Crystal	Space group	Case	Functional	Remark	Result
alpha-quartz SiO2	P3221, No. 154	Zr-for-Si substitution complexed with a Li interstitial (Zr(Si)–Li(i)), charge +1	r²SCAN	-	QTAIM charge of a single Si atom 3.8 Å away from the defect centre 3.22 e; QTAIM charge of a single Si atom 4.0 Å away from the defect centre 3.22 e; mean Bader charge on 2 Si atoms at 4.1 Å from the defect centre 3.23 e; QTAIM charge of a single O atom 4.2 Å away from the defect centre -1.62 e; QTAIM charge of a single O atom 5.1 Å away from the defect centre -1.61 e
bare NiSi(010), in the setting Pnma, whose b is the shortest axis	-	surface Si atom (bonded to 4 Ni and Si, and to Cl of the adsorbate; 0.2 Å above the adsorbate-free surface's top heavy atom) beside reacted SiCl2 (split into ClSi (on Ni and Si) and Cl (on Si)), coverage 0.89 per nm²	r2SCAN on r2SCAN+rVV10 geometries	the thin slab distorts; the surface is metastable, as it has a lower form; other products may be lower	Bader atomic charge q(Si) in the electronic ground state 0.96 e; final-state partial charge on Si from Bader analysis, including the charge of the core hole 0.16 e
silicon (100) surface in the 2×1 reconstruction with one hydrogen atom bonded to each dimer atom	-	Si atom (in C8H11O2Si; bonded to 2 O and C, and to Si of the surface) of the adsorbed product of the step Si-H* + SiPh(OMe)3 → Si-SiPh(OMe)2* + MeOH, coverage 0.85 per nm²	r2SCAN on r2SCAN+rVV10 geometries	the product may have lower forms	Bader atomic charge q(Si) in the electronic ground state 2.36 e; final-state partial charge on Si from Bader analysis, including the charge of the core hole 1.74 e; extra electrons in the adsorbate's Bader volumes with the core hole relative to the ground state (overestimate of charge transfer) 0.82
β-Si3N4	P63/m	interstitial H, charge -1	r²SCAN	-	mean Bader charge on 3 Si atoms at 3.4 Å from the defect centre 3.08 e; mean Bader charge on 2 N atoms at 3.4 Å from the defect centre -2.30 e; QTAIM charge of a single Si atom 3.8 Å away from the defect centre 3.09 e
bare C54-TiSi2(001)	-	Si atom (bonded to 2 N and 2 C) of intact adsorbed SiMe2(NMe2)2, coverage 0.64 per nm²	r2SCAN on r2SCAN+rVV10 geometries	the thin slab distorts; the surface is metastable, as it has a lower form; the hole is probably overscreened in this small cell	final-state partial charge on Si from Bader analysis, including the charge of the core hole 2.36 e; extra electrons in the adsorbate's Bader volumes with the core hole relative to the ground state (overestimate of charge transfer) 0.33
4H-SiC	P63mc	Mo on Si's site, 4H polytype, charge +2, on the Si site with 4 C at 1.89 to 1.90 Å, atom: Si with 4 C at 1.87 to 1.94 Å, 3.1 Å from the defect	r²SCAN	-	ground-state q_Bader(Si) 2.73 e; Δq_Bader(Si) relative to the pristine bulk -0.01 e
clean CoSi2(111) surface with Si–Co–Si trilayer termination	-	Si atom (bonded to 3 H and N) of intact adsorbed SiH3(NEt2), coverage 0.91 per nm²	r2SCAN on r2SCAN+rVV10 geometries	at best metastable, as a reacted form is lower	Bader atomic charge q(Si) in the electronic ground state 2.69 e; final-state partial charge on Si from Bader analysis, including the charge of the core hole 1.85 e; extra electrons in the adsorbate's Bader volumes with the core hole relative to the ground state (overestimate of charge transfer) 0.45
uncovered (0001) face of cobalt	-	Si atom (bonded to 3 C and Cl) of intact adsorbed SiMe3Cl, coverage 1.19 per nm²	r2SCAN on r2SCAN+rVV10 geometries	at best metastable, as a reacted form is lower	Bader atomic charge q(Si) in the electronic ground state 2.79 e